First-principles data

wurtzite ZnO, K on Zn's site, charge 0, spin 1/2, about Cs symmetry, nucleus: Zn with 4 O at 1.95 to 1.98 Å, 3.32 Å from the atom with the most spin by PBEsol on HSE06 geometries (remark: another electronic state than HSE06's; the isotropic part lacks core polarization) => a_iso(⁶⁷Zn) -3.52 MHz, axial component (A∥ − A_iso)/2 of the ⁶⁷Zn hyperfine tensor 0.45 MHz